Computed values

1. La2Ga2In2O (No. 139): MACE-MPA-0 (machine-learned potential) enthalpy of formation -0.90 eV/atom
2. Nb2SiC (No. 194): OFR2 enthalpy of formation -0.64 eV/atom
3. Cs2MgZnAg2S4 (No. 21): r²SCAN enthalpy of formation -1.07 eV/atom
4. TiCoAl (No. 189): WC (remark: doubtful: it includes the strain energy of another functional's geometry) enthalpy of formation -0.53 eV/atom
5. Hf10Ga6N (No. 162): MS-B86bl (remark: doubtful: it includes the strain energy of another functional's geometry) enthalpy of formation -0.68 eV/atom
6. dimagnesium silicate (No. 36): SevenNet-0 (machine-learned potential) enthalpy of formation -2.64 eV/atom [measured: Mg2SiO4 (Pnma): formation enthalpy = -2174 kJ/mol (298 K)]
7. Ru5Co3 (No. 229): AM05 enthalpy of formation 0.47 eV/atom
8. BaAg2SnSSe3 (No. 8): r²SCAN enthalpy of formation -0.88 eV/atom
9. K2CaPbI6 (No. 225): DFT-LDA (remark: doubtful: it includes the strain energy of another functional's geometry) enthalpy of formation -1.44 eV/atom
10. AgCuBi2O2S2 (No. 115): MACE-MPA-0+D3(BJ) (machine-learned potential) enthalpy of formation -0.81 eV/atom
11. CsSmO2 (No. 166): r²SCAN (remark: doubtful: it includes the strain energy of another functional's geometry) enthalpy of formation -2.64 eV/atom
12. Rh8Ni (No. 139): GGA-PBEsol enthalpy of formation 0.03 eV/atom
13. FeIn3 (P42/mnm): AM05 (remark: doubtful: it includes the strain energy of another functional's geometry) enthalpy of formation 0.02 eV/atom
14. BeCdSnSiP4 (No. 82): r²SCAN enthalpy of formation -0.23 eV/atom
15. TiWCo5NiAl4 (No. 47): MACE-MPA-0 (machine-learned potential) enthalpy of formation -0.42 eV/atom
16. BeZnSn2As4 (I-4): PET-MAD-S 1.6 (machine-learned potential) enthalpy of formation -0.26 eV/atom